Calculations on gaseous CH3CCCCH (N2 bath gas at 100 Pa, reactant at 10 Pa) with unimolecular rate theory on ωB97M(2)//PBE0-D3(BJ) (remark: the same calculation in ωB97M-V missed its lab check on main-group rates; faster routes may be missing) yield a log10 of an upper bound on the summed rates of all one-step unimolecular decomposition channels in s⁻¹ at 100 °C of -35.6, a log10 of an upper bound on the summed rates of all one-step unimolecular decomposition channels in s⁻¹ at 200 °C of -24.5, a log10 of an upper bound on the summed rates of all one-step unimolecular decomposition channels in s⁻¹ at 300 °C of -17.2, a log10 of an upper bound on the summed rates of all one-step unimolecular decomposition channels in s⁻¹ at 400 °C of -12.1 and a lower bound on the temperature at which the total one-step unimolecular decomposition rate reaches 0.01 s⁻¹ of 755 °C.
Calculations on the reaction Si-O + H2O → Si-OH + H-O of one molecule with one Si-O bond in a-SiO2 (pre-reaction complex at one 1.63 Å bond chosen for a low-energy transition state, attacked Si bonded to 4 O, leaving O bonded to 2 Si, Si–O–Si angle 117°) with r2SCAN+rVV10 (remark: a learned potential made the glass) yield a Si···O separation of the attacked centre and the leaving atom of 1.63 Å, a distance from the molecule-derived O to the attacked Si site of 3.79 Å, an O–H distance (O from the molecule, H the transferred atom) of 0.97 Å and a distance of the transferred hydrogen atom from the leaving oxygen atom of 2.43 Å.
Calculations on the etch step Cl2(g) → Cl (on 1 O) + Cl (on 1 Ti) (Cl2 breaking its Cl-Cl bond) on bare rutile TiO2(110) (1.15 nm² cell) with RPBE//r2SCAN+rVV10 (remark: not checked against measurements; sensitive to the slab's thickness) yield an adsorption energy before reaction (negative if bound) of 0.25 eV and a reaction energy referenced to the separated reactants of 0.22 eV.
With RPBE-D3(0) on r2SCAN+rVV10 geometries, we obtain for a single Cl2 molecule on freestanding graphene with a pore formed by removing one six-carbon ring and capping each of the 6 edge atoms with one H (remark: r2SCAN+rVV10 missed its lab check on the few such cases measured; the molecule can also react with the sheet) a ΔE_ads in the physisorption well (negative when bound) of -0.310 eV.
Calculations on interstitial Si in zinc-blende gallium(III) arsenide (space group F-43m, cubic) (charge state +2, free-carrier scattering neglected, defect concentration 1 × 10²⁰ cm⁻³) with r2SCAN + T-matrix and Boltzmann transport (remark: this method missed its lab check on dopants that give free carriers; the defect's scattering is probably a little low) yield a relative reduction in κph (300 K) of 35 % and an increase in thermal resistivity at 300 K of 13 m K/kW.
Calculations on the band of the umbrella of CH3 bonded to C (one mode per cell) at the reacting site before the step Et* + H* → C2H6 (earlier: C2H6 dissociates at a bond to H) on adsorbate-free Ru(0001) (computational cell 1.0 nm² in area) with r2SCAN+rVV10 (remark: not checked against measurements) yield an out-of-plane IR intensity per cell of 0.0 km/mol.
With HSE06, we obtain for O on the N site in sinoite (disilicon dinitride oxide) (charge 0, spin 1/2, about C1 symmetry, nucleus: Si with 1 O at 1.62 Å and 2 N at 1.75 Å, with the most spin) (remark: this charge is never the stable one) a site spin magnetisation (Voronoi-cell integration) of 0.627 electrons, an integrated s spin density inside the atomic PAW sphere of 0.107 electrons, a p-projected spin magnetization within the atom's PAW sphere of 0.169 electrons and an integrated d spin density inside the atomic PAW sphere of 0.018 electrons.
Calculations on the gas-phase reaction MoF4 → MoF3 + F with a collision-limit estimate on CCSD(T)//PBE0-D3(BJ) with Lindemann falloff (remark: not checked against measurements) yield a log10 of an upper bound on the rate constant in s⁻¹ at 300 °C, in 100 Pa of N2 of -22.4.
Calculations on SiClI2 on Si-terminated h-MoSi2(10-11) with rev-vdW-DF2 (remark: this method missed its lab check; the surface itself rearranges; some starts fell apart, so it may be short-lived) yield a formation energy (gas-phase reference states: HCl, SiH4, HI, H2) of -3.37 eV.
With HSE06 ΔSCF on r2SCAN+rVV10 geometries, we obtain for a Si atom (bonded to 2 H, and to O of the surface) of intact adsorbed SiH2 on hydroxylated α-Al2O3(0001) slab carrying 15.3 bridging OH groups per square nanometer of surface (adsorbate coverage of 0.73 per nm²) (remark: not checked against measurements) a Si 2p3/2 binding energy shift relative to Si bonded to 2 H in gas-phase SiH2 of -4.13 eV.
Calculations on the gas-phase reaction Si(CH3)3(N(CH3)2) + HOSiH2OSiH2OH → Si(CH3)3(OSiH2OSiH2OH) + HN(CH3)2 (second reactant: a molecular model of a pair of neighbouring silanols; surface modeled: silica) with ωB97X-D3(BJ) yield a H-N Mayer BO (bond formed, product 2) of 0.98.
With r2SCAN, we obtain for interstitial Ti in β-gallium(III) oxide (space group C2/m, monoclinic) (remark: the spin is unsure; a lower state may be missing) an unpaired electron number in the q = +4 state of 0.0, an unpaired electron number in the q = +3 state of 1, an unpaired electron number in the q = +2 state of 0.0 and a Ti local moment for q = +3 (PAW sphere) of 0.80 μB.
Calculations on the etch step *Ga + *NH2 + HF(g) → *Ga-F + NH3(g) (HF turning NH2 into NH3; once the site has reacted with 2 HF) on clean GaN(10-10) (simulation box with 0.99 nm² in-plane area) with r2SCAN+rVV10 (remark: not checked against measurements; a better way to the gas may need less) yield a desorption energy E_des of the volatile product of 2.00 eV.
With r2SCAN molecular dynamics, we obtain for the recoil ejection of N from the surface of bare TiN(100) surface (kick 50° from the outward normal at a random open azimuth to the N atom, which has 5 N-Ti bonds to the surface and is outermost, 0.71 nm² cell at 0 K, one trajectory after a recoil of 12.61 eV) a maximum attractive force on the departing N atom of 3.32 eV/Å, a nitrogen height increase Δh at peak force of 1.77 Å, an ejection angle from the surface normal as the N clears the surface of 61 degrees, a kinetic energy of N parallel to the surface at the moment of escape of 1.90 eV, an Ek(slab) when the N gets clear of the surface of 0.80 eV and a maximum substrate atom displacement at the moment of N escape of 0.43 Å.
With scalar-relativistic r2SCAN, we obtain for the aluminum–palladium neutral-atom pair in isolation (in the lowest electronic state located) a highest occupied molecular orbital (HOMO) energy at r = 0.5 Å of -6.04 eV, a highest occupied molecular orbital (HOMO) energy at r = 0.6 Å of -5.54 eV, a highest occupied molecular orbital (HOMO) energy at r = 0.7 Å of -5.06 eV, a highest occupied molecular orbital (HOMO) energy at r = 0.8 Å of -5.30 eV, a highest occupied molecular orbital (HOMO) energy at r = 0.9 Å of -4.74 eV and a highest occupied molecular orbital (HOMO) energy at r = 1 Å of -3.72 eV.
Calculations on the etch step (*N)SiF3 + HF(g) + NH3(g) → *NH + NH3(g) + SiF4(g) (HF breaking the last Si-N back bond, with NH3 as the proton's relay; once the site has reacted with 2 HF; the site also has a dative bond) on β-Si3N4(0001) with 6.0 NH2 and 6.0 NH per nm² (1.50 nm² cell) with r2SCAN+rVV10 (remark: the reference surface relaxed to a lower form) yield a N-H distance of the newly formed bond in the product of 1.01 Å.